First-principles data

Q: What does HSE06+D3(BJ) give for an O dangling bond (back-bonded to two Hf atoms) with added H near the amorphous HfO2/monolayer WS2 interface (distance from interface 2 into the amorphous HfO2: 1.5 Å) (remark: one site in one model; a lower structure may be missing; not checked against measurements)?
A: The binding energy (positive if bound) relative to interstitial H 5.6 Å into the amorphous HfO2 (Fermi level at the VBM of monolayer WS2) is 0.47 eV, the binding energy (positive if bound) relative to interstitial H 5.6 Å into the amorphous HfO2 (Fermi level at mid-gap of monolayer WS2) is 0.68 eV and the binding energy (positive if bound) relative to interstitial H 5.6 Å into the amorphous HfO2 (Fermi level at the CBM of monolayer WS2) is 0.68 eV.